Computed values

With r2SCAN+rVV10, we obtain for Be replacing B in BaB2VO6 in No. 148 (1 in 8) a substitution energy of 0.82 eV. With PBEsol, we obtain for Ge replacing In (6-fold site) in barium indium oxide (Ba2In2O5) in No. 46 (1 in 8) a substitution energy of 0.31 eV. With r2SCAN, we obtain for Pb substituting for Sn (next to 10 Nb and 2 Ta) in Ta2Nb10Sn3As in Pmmm (1 in 6) a substitution energy of 1.06 eV. Calculations on Sb replacing Pt in 1T-platinum ditelluride (1 in 9) with HSE06 (remark: doubtful) yield a substitution energy of 1.91 eV. Calculations on P substituting for N (site 2 of 3) in Nb3CN2 in P-6m2 (1 in 16) with PBEsol yield a substitution energy of 2.75 eV. With r2SCAN+SOC, we obtain for Sb replacing Si in nickel monosilicide (NiSi) in No. 59 (1 in 16) (remark: doubtful: it includes the strain energy of another functional's geometry) a substitution energy of 2.35 eV. Calculations on P replacing S in Ag2Al2STe3 in No. 5 (1 in 6) with PBEsol yield a substitution energy of 1.61 eV. Calculations on In replacing Ag (next to 8 Ag and 4 Au) in intermetallic Au2Ag3 in No. 139 (1 in 15) with PBEsol (remark: doubtful) yield a substitution energy of -0.32 eV. With TM, we obtain for W replacing Sc (next to 3 C) in Sc8C3O in No. 166 (1 in 16) (remark: doubtful: it includes the strain energy of another functional's geometry) a substitution energy of 0.67 eV. Calculations on S replacing As (next to 4 In) in In7GaP4As4 in No. 25 (1 in 8) with PBEsol+D3 (remark: doubtful: it includes the strain energy of another functional's geometry) yield a substitution energy of -0.59 eV. Calculations on Fe replacing Ni (site 3 of 4) in intermetallic Ti2MoNi9 in No. 123 (1 in 36) with r2SCAN+rVV10 yield a substitution energy of 0.25 eV. With r2SCAN, we obtain for Sb replacing Si in scandium gallium silicide Sc4Ga3Si in No. 25 (1 in 4) a substitution energy of -0.04 eV. Calculations on Tl replacing In in indium gallium aluminum phosphide In2GaAl4P7 in No. 44 (1 in 4) with r2SCAN yield a substitution energy of 1.10 eV. Calculations on Sn substituting for Sb (site 4 of 7) in InGa5AlSb7 in Cm (1 in 21) with mBEEF (remark: doubtful: it includes the strain energy of another functional's geometry) yield a substitution energy of 0.64 eV. Calculations on Co substituting for Fe in Zr4FeNi in I422 (1 in 4) with PBEsol yield a substitution energy of -0.40 eV. With r2SCAN, we obtain for Se replacing O (site 2 of 3) in ordered Hg0.25Zn0.75O in No. 31 (1 in 16) a substitution energy of 1.85 eV. With PBEsol, we obtain for In replacing Tl (site 1 of 2) in cesium rubidium thallium iodide CsRbTl2I4 in No. 10 (1 in 8) a substitution energy of 0.44 eV. Calculations on Ge replacing P (next to 1 Ga and 3 In) in indium gallium phosphide InGa2P3 in No. 31 (1 in 12) with PET-MAD-S 1.6 (machine-learned potential) yield a substitution energy of 1.65 eV. With WC, we obtain for Se replacing Cl (2-fold site) in NbCl3I in No. 12 (1 in 18) (remark: doubtful: it includes the strain energy of another functional's geometry) a substitution energy of 1.63 eV. Calculations on Cu substituting for Ag (12-fold site) in Sr2Pt5Ag5 in Pmmm (1 in 10) with r2SCAN yield a substitution energy of -0.05 eV. Calculations on P substituting for Se in Ag2Bi2O2SSe in P4mm (1 in 4) with optB88-vdW (remark: doubtful: it includes the strain energy of another functional's geometry) yield a substitution energy of 1.73 eV. With PBEsol, we obtain for Cr replacing Ni in inverse spinel NFO in No. 74 (1 in 4) (remark: doubtful) a substitution energy of -2.15 eV. Calculations on Cl substituting for Se in K2Sc2Bi2Se in I4/mmm (1 in 5) with PBEsol yield a substitution energy of -0.04 eV. Calculations on Rh replacing Co in intermetallic La5CoSn in No. 123 (1 in 4) with vdW-DF-C09 (remark: doubtful: it includes the strain energy of another functional's geometry) yield a substitution energy of -1.39 eV. With r2SCAN, we obtain for Rh substituting for Cu in chalcopyrite CuGaS2 in I-42d (1 in 8) a substitution energy of 1.73 eV. With PET-OMat-S (machine-learned potential), we obtain for Ag replacing Ru in magnesium lanthanum ruthenium germanide MgLaRu2Ge2 in No. 99 (1 in 8) a substitution energy of 1.22 eV. With r2SCAN+SOC, we obtain for Ag replacing Au in intermetallic ZrAu in No. 129 (1 in 16) (remark: doubtful: it includes the strain energy of another functional's geometry) a substitution energy of 0.92 eV. Calculations on Sb substituting for Mo (site 1 of 2) in Mo2VSnS8 in P3m1 (1 in 6) with MACE-MPA-0 (machine-learned potential) (remark: doubtful: it includes the strain energy of another functional's geometry) yield a substitution energy of 4.63 eV. With PBEsol, we obtain for Al substituting for Si in Ba2SiS4 in P21/m (1 in 4) a substitution energy of 0.67 eV. With r2SCAN+rVV10, we obtain for Se replacing N in Hf4ZnN2S in No. 187 (1 in 8) a substitution energy of 4.09 eV. With r2SCAN, we obtain for N replacing P in ordered InP0.4As0.6 in No. 5 (1 in 6) a substitution energy of 1.35 eV. Calculations on Ti replacing vanadium (next to 4 Al, 1 Mn and 9 V) in intermetallic V4MnAl in No. 123 (1 in 16) with r2SCAN yield a substitution energy of -0.21 eV.